[PET-OMAD-S (machine-learned potential)] monoclinic PtCuAg4 in C2/m: GH = 42.32 GPa, isotropic Young's modulus in the Voigt–Reuss–Hill (VRH) scheme = 115.3 GPa, frequency of the highest optical mode at Γ in the computed cell = 196.9 1/cm, excess enthalpy over a mechanical mixture of C2/m PtCu5 and C2/m PtAg5 = 61.12 meV atom⁻¹, Poisson's ratio (Hill) = 0.362, vL (polycrystal) = 3.979 km s⁻¹
[DFT (r2SCAN)] monoclinic LaY5C3Se3 in Cm: GH = 64.91 GPa, isotropic Young's modulus in the Voigt–Reuss–Hill (VRH) scheme = 159.6 GPa, excess enthalpy over a mechanical mixture of R-3m Y2CSe and R-3m La2CSe = 18.61 meV atom⁻¹, Poisson's ratio (Hill) = 0.229, vL (polycrystal) = 5.721 km s⁻¹, polycrystalline shear wave velocity = 3.392 km s⁻¹
[DFT (PBEsol)] orthorhombic BaPdSe2 in Cmcm: GH = 16.99 GPa, isotropic Young's modulus in the Voigt–Reuss–Hill (VRH) scheme = 44.57 GPa, frequency of the highest optical mode at Γ in the computed cell = 267.3 1/cm, Poisson's ratio (Hill) = 0.312, vL (polycrystal) = 3.199 km s⁻¹, polycrystalline shear wave velocity = 1.673 km s⁻¹
[DFT (PBEsol)] cubic Fr2RbLuF6 in Fm-3m: GH = 12.69 GPa, isotropic Young's modulus in the Voigt–Reuss–Hill (VRH) scheme = 33.58 GPa, elastic stiffness c11 = 67.67 GPa, elastic stiffness c12 = 13.74 GPa, elastic stiffness c44 = 7.24 GPa
[HISS] rhombohedral Ba2AuO2Cl in R-3m: GH = 15.80 GPa, isotropic Young's modulus in the Voigt–Reuss–Hill (VRH) scheme = 42.66 GPa, elastic stiffness c11 = 75.50 GPa, elastic stiffness c12 = 41.19 GPa, elastic stiffness c13 = 31.59 GPa, elastic stiffness c33 = 68.36 GPa
[PET-OMAD-S (machine-learned potential)] Pd6InSn7 in Cm: GH = 27.84 GPa, isotropic Young's modulus in the Voigt–Reuss–Hill (VRH) scheme = 76.40 GPa, frequency of the highest optical mode at Γ in the computed cell = 212.3 1/cm, excess enthalpy over a mechanical mixture of C2/m Pd3In4 and C2/m Pd3Sn4 = -9.152 meV atom⁻¹, Poisson's ratio (Hill) = 0.372, vL (polycrystal) = 3.876 km s⁻¹
[PET-OMat-S (machine-learned potential)] monoclinic Zr5Ru in C2/m: GH = 39.90 GPa, isotropic Young's modulus in the Voigt–Reuss–Hill (VRH) scheme = 105.6 GPa, Poisson's ratio (Hill) = 0.323, vL (polycrystal) = 4.590 km s⁻¹, polycrystalline shear wave velocity = 2.345 km s⁻¹, θD from elastic constants = 282.4 K
[PET-OMat-S (machine-learned potential)] monoclinic Hf2Nb2CN3 in P2/m: GH = 133.8 GPa, isotropic Young's modulus in the Voigt–Reuss–Hill (VRH) scheme = 341.8 GPa, Poisson's ratio (Hill) = 0.278, vL (polycrystal) = 6.347 km s⁻¹, polycrystalline shear wave velocity = 3.522 km s⁻¹, θD from elastic constants = 517.6 K
[EAM (force field)] Ti3TaMo8 in Immm: GH = 97.60 GPa, isotropic Young's modulus in the Voigt–Reuss–Hill (VRH) scheme = 253.7 GPa, Poisson's ratio (Hill) = 0.300, vL (polycrystal) = 6.035 km s⁻¹, polycrystalline shear wave velocity = 3.227 km s⁻¹, θD from elastic constants = 424.8 K
[PET-OMat-S (machine-learned potential)] monoclinic ordered LiBa0.5Sr0.25Ca0.25Bi in C2/m: GH = 21.31 GPa, isotropic Young's modulus in the Voigt–Reuss–Hill (VRH) scheme = 50.98 GPa, frequency of the highest optical mode at Γ in the computed cell = 342.1 1/cm, excess enthalpy over a mechanical mixture of P-3m1 Li2BaSrBi2 and P-3m1 Li2BaCaBi2 = 4.865 meV atom⁻¹, Poisson's ratio (Hill) = 0.196, vL (polycrystal) = 3.148 km s⁻¹
[hybrid DFT (HSE06)] rhombohedral Cd2BiSbO6 in R3: GH = 41.28 GPa, isotropic Young's modulus in the Voigt–Reuss–Hill (VRH) scheme = 111.1 GPa, elastic stiffness c11 = 222.5 GPa, elastic stiffness c12 = 129.1 GPa, elastic stiffness c13 = 72.08 GPa, elastic stiffness c33 = 143.6 GPa
[DFT (PBEsol)] chalcopyrite CuGaSe2: GH = 30.73 GPa, isotropic Young's modulus in the Voigt–Reuss–Hill (VRH) scheme = 80.51 GPa, elastic stiffness c11 = 96.43 GPa, elastic stiffness c12 = 57.97 GPa, elastic stiffness c13 = 57.87 GPa, elastic stiffness c33 = 95.61 GPa
[SevenNet-l3i5 (machine-learned potential)] orthorhombic IrPTe in Pmn2_1: GH = 43.45 GPa, isotropic Young's modulus in the Voigt–Reuss–Hill (VRH) scheme = 117.1 GPa, Poisson's ratio (Hill) = 0.348, vL (polycrystal) = 4.327 km s⁻¹, polycrystalline shear wave velocity = 2.090 km s⁻¹, θD from elastic constants = 259.8 K
[SevenNet-l3i5 (machine-learned potential)] MgCoGa2 in P21/c: GH = 27.86 GPa, isotropic Young's modulus in the Voigt–Reuss–Hill (VRH) scheme = 75.91 GPa, Poisson's ratio (Hill) = 0.362, vL (polycrystal) = 4.632 km s⁻¹, polycrystalline shear wave velocity = 2.152 km s⁻¹, θD from elastic constants = 290.2 K
[DFT (r2SCAN)] tetragonal Ti5CuNi2 in I4/mmm: GH = 22.26 GPa, isotropic Young's modulus in the Voigt–Reuss–Hill (VRH) scheme = 63.51 GPa, Poisson's ratio (Hill) = 0.427, vL (polycrystal) = 5.338 km s⁻¹, polycrystalline shear wave velocity = 1.908 km s⁻¹, θD from elastic constants = 266.1 K
[DFT (r2SCAN)] monoclinic ordered Li2Mg0.5Cd0.5CoN2 in Pm (remark: not the ground state): GH = 65.29 GPa, isotropic Young's modulus in the Voigt–Reuss–Hill (VRH) scheme = 164.7 GPa, largest on-site spin moment = 2.384 μ_B, Poisson's ratio (Hill) = 0.261, vL (polycrystal) = 6.666 km s⁻¹, polycrystalline shear wave velocity = 3.792 km s⁻¹